Computed values

crystal & space group & case & theory & mean outward shift of the defect site's first shell of neighbours [Å] & largest shift of a host atom [Å] \\
\hline
W3MoSe6Te2 & #187 & neutral Mo_{Te} defect, 36 atoms per supercell & rev-vdW-DF2 & -0.178 & 0.191 \\
Be12Pt intermetallic & #139 & neutral V_{Be} defect (site 2 of 3), 52 atoms per supercell & PBE & -0.028 & 0.097 \\
HfWN2 & P-6m2 & neutral Hf vacancy, 36-atom cell & PBE & 0.055 & 0.076 \\
Hf3Nb2Ga3 intermetallic & #193 & neutral Nb_{Ga} defect, 32 atoms per supercell & LDA & 0.005 & 0.288 \\
PtCoFe6 intermetallic & #166 & neutral Fe_{Pt} defect, 32 atoms per supercell & PBEsol & -0.040 & 0.075 \\
AuCuAl4 intermetallic & #66 & neutral Al_{Cu} defect, 36 atoms per supercell & PBEsol & 0.079 & 0.124 \\
palladium copper oxide PdCu2O4 & #15 & neutral V_{O} defect, 28 atoms per supercell & PBEsol & -0.009 & 0.323 \\
ordered Hf0.5Ti0.5Si2 & #22 & neutral Si_{Ti} defect, 36 atoms per supercell & PBEsol & 0.080 & 0.117 \\
MgCdSSe & P3m1 & neutral S-on-Se antisite, 36-atom cell & r2SCAN & -0.086 & 0.117 \\
Cd3SSeTe & #156 & neutral V_{Te} defect (site 2 of 2), 36 atoms per supercell & r2SCAN & -0.376 & 0.698 \\
lithium chromium titanium oxide LiCrTiO4 & #74 & neutral V_{Cr} defect, 28 atoms per supercell & PBEsol & 0.161 & 0.235 \\
ordered Sc0.625Al0.375N & #187 & neutral V_{N} defect (site 4 of 5), 48 atoms per supercell & r2SCAN & 0.044 & 0.164 \\
A15 Nb3Sn & - & neutral Sn_{Nb} defect, 32 atoms per supercell & PBEsol & 0.051 & 0.104 \\
magnesium chromium oxide MgCr2O4 & #141 & neutral V_{O} defect, 28 atoms per supercell & PBEsol & -0.070 & 0.132 \\
Cd2HgZnTe4 & P3m1 & neutral Cd-on-Zn antisite, 32-atom cell & r2SCAN & 0.127 & 0.144 \\
ordered KI0.25Cl0.75 & #221 & neutral V_{K} defect (next to 4 Cl and 2 I), 32 atoms per supercell & r2SCAN & -0.347 & 1.632 \\
β-K2CO3 & C2/c & neutral C vacancy, 36-atom cell & r2SCAN & -0.338 & 0.629 \\
GeSi5N8 & Pm & neutral N vacancy (site 2 of 8), 28-atom cell & r2SCAN & -0.071 & 0.200 \\
Li4Co3OF8 & #8 & neutral V_{Li} defect (site 4 of 4), 48 atoms per supercell & PBEsol & 0.113 & 0.222 \\
In2PAs & R3m & neutral P vacancy, under +3% of biaxial strain in the (0001) plane ({111} on the underlying cubic axes), 28-atom cell & PBE & -0.038 & 0.702 \\
BaSrMgWO6 & #216 & neutral Sr_{W} defect, 40 atoms per supercell & PBE & 0.264 & 0.730 \\
cubic KTaO3 & - & neutral V_{Ta} defect, 35 atoms per supercell & r2SCAN & 0.133 & 0.173 \\
iron phosphide Fe3P & #82 & neutral Fe_{P} defect, 32 atoms per supercell & PBEsol & 0.004 & 0.055 \\
magnesium telluride MgTe & #181 & neutral V_{Te} defect, 24 atoms per supercell & r2SCAN & -0.293 & 0.353 \\
ordered CdSe0.5Te0.5 & #160 & neutral Te_{Se} defect, 28 atoms per supercell & r2SCAN & 0.136 & 0.151 \\
matlockite (PbFCl) & #129 & neutral V_{F} defect, 24 atoms per supercell & PBE & -0.020 & 0.174 \\
Sr6GaN5 & P63/mcm & neutral Sr vacancy, 24-atom cell & r2SCAN & 0.184 & 0.432 \\
hafnium zirconium molybdenum carbide Hf2Zr2MoC5 & #166 & neutral V_{Hf} defect, 30 atoms per supercell & PBEsol & 0.073 & 0.236 \\
indium sulfide InS & #187 & neutral S_{In} defect (site 1 of 2), 32 atoms per supercell & PBE+D3(BJ) & -0.016 & 0.688 \\
Zr4C3N & R-3m & neutral N-on-C antisite (site 1 of 2), 32-atom cell & PBE & 0.008 & 0.032 \\
HfZr2CN2 & #156 & neutral V_{C} defect, 24 atoms per supercell & r2SCAN & 0.060 & 0.063 \\
ZrNbCN & #123 & neutral V_{C} defect, +3.6% biaxial strain in the (001) plane of the ordered structure, 32-atom supercell & PBEsol & 0.133 & 0.186 \\